First-principles data

r2SCAN+rVV10 run on CdZnSe2 (space group Pmn2_1) finished: elastic constant C44 = 17.6 GPa, elastic constant C55 = 16.7 GPa, elastic constant C66 = 19.1 GPa
r2SCAN+rVV10 run on C3H14FGe2InN2O7 (space group P-1) finished: elastic constant C45 = -0.7 GPa, elastic constant C46 = -5.0 GPa, elastic constant C56 = 3.1 GPa